Simulation summary

formula & space group & case & method & remark & result \\
\hline
CrTaF6 & No. 123 & P4/mmm order with 67% unlike pairs & GGA-PBEsol & - & volume 16.7 Å³ per atom \\
Mg3Y2Co2 & No. 12 & +3% biaxial strain in the (010) plane & MACE-MPA-0 (machine-learned potential) & - & strain energy 3.897 meV/atom; mean biaxial stress (tension positive) 0.921 GPa \\
Pd5Ag & No. 12 & +2% biaxial strain in the (001) plane & r2SCAN+D3(BJ)-ATM & - & volume 15.5 Å³ per atom \\
SrMg2Ir4Si4 & I-42m & at 7.5 GPa & LDA & - & calculated bandgap energy 0.00 eV \\
BaHg2 & No. 74 & - & GGA-PBEsol & - & DOS within ~0.4 eV of EF 0.691 states/eV per atom; isotropic shear modulus μ (Hill approximation) 10.87 GPa; VRH Young's modulus 29.59 GPa; Poisson's ratio (Hill) 0.361; speed of sound (longitudinal, polycrystalline) 2.231 km s⁻¹; polycrystalline transverse sound velocity 1.040 km s⁻¹ \\
TaAu2Cu & No. 123 & - & EAM (force field) & doubtful: it relaxed to a cell whose proportions differ from the given one's by over 8%; without LO-TO splitting & ω_max(Γ) 168 1/cm \\
TaPd7 & No. 139 & - & GFN1-xTB (tight binding) & without LO-TO splitting & ω_max(Γ) 205 1/cm \\
CoPdNi4 & No. 12 & +3% uniaxial strain along [100], other dimensions held & EAM (force field) & - & strain energy 6.667 meV/atom; uniaxial stress (tension positive) 5.828 GPa \\
C12H12I4CuN2 & No. 2 & - & r2SCAN+D3(BJ)-ATM & doubtful: it includes the strain energy of another functional's geometry & formation energy -0.16 eV/atom \\
Ba4Ge3O10 & No. 139 & - & r²SCAN & - & cell parameter a 3.948 Å; unit-cell edge length c 28.76 Å; calculated density 6.870 g/cm³; ⟨dNN⟩ 2.128 Å \\
VCrMo2C2N2 & No. 164 & - & MACE-MPA-0 (machine-learned potential) & - & formation energy -0.30 eV/atom \\
RhAl3 & P63/mmc & - & SevenNet-l3i5 (machine-learned potential) & - & formation energy -0.67 eV/atom \\